DFT results

- Zr4AlC2Sb (P-6m2, No. 187), neutral Zr monovacancy (site 2 of 2), vs. pure elements, 32 atoms/cell: DFT (PBEsol) formation energy 5.63 eV
- Ti3Ru2Sn3 (P-62m), neutral Sn-on-Ru antisite, 24-atom cell, from the pure elements: PET-OMat-S (machine-learned potential) formation energy 1.33 eV
- Ti3Pd4Al (Pmma), neutral Ti vacancy (site 3 of 3), 32-atom cell, from the pure elements: BEEF-vdW (remark: doubtful: it includes the strain energy of another functional's geometry) formation energy 0.85 eV
- BaSrZnAs2 (Cmc21), neutral Sr-on-Ba antisite, 30-atom cell, from the pure elements: DFT (r2SCAN) formation energy 0.14 eV
- Mo12Ir2PtAl intermetallic (Pmm2, No. 25), neutral antisite Ir on the Mo sublattice (next to 3 Ir, 10 Mo and 1 Pt), vs. pure elements, 32 atoms/cell: vdW-DF2 (remark: doubtful: it includes the strain energy of another functional's geometry) formation energy -0.29 eV
- InGa5As4Sb2 (P3m1, No. 156), neutral antisite As on the Ga sublattice (site 2 of 5), vs. pure elements, 36 atoms/cell: PET-OMat-S+D3(BJ) (machine-learned potential) formation energy 1.51 eV
- In4N2PAs (P3m1, No. 156), neutral antisite N on the P sublattice, vs. pure elements, 32 atoms/cell: DFT (PBEsol) formation energy 0.31 eV
- MnAu5Zn2 intermetallic (Pbam, No. 55), neutral Mn monovacancy, vs. pure elements, 32 atoms/cell: DFT (PBEsol) formation energy 0.20 eV
- Sc5Sb4Se (Immm, No. 71), neutral Sc self-interstitial, vs. pure elements, 30 atoms/cell: hybrid DFT (HSE06) (remark: doubtful: it includes the strain energy of another functional's geometry) formation energy 3.18 eV
- TiTa2NbCo8 (Pmm2), neutral Co vacancy (site 1 of 4), 24-atom cell, from the pure elements: SevenNet-l3i5 (machine-learned potential) formation energy 1.50 eV
- MgY3Sc3Se8 (magnesium yttrium scandium selenide) (R-3m, No. 166), neutral interstitial C, vs. pure elements, 30 atoms/cell: TM (remark: doubtful: it includes the strain energy of another functional's geometry) formation energy 2.46 eV
- Pd3AuTe8 (C2/m), neutral Te-on-Pd antisite (site 1 of 2), 36-atom cell, from the pure elements: hybrid DFT (HSE06) (remark: doubtful: it includes the strain energy of another functional's geometry) formation energy 1.78 eV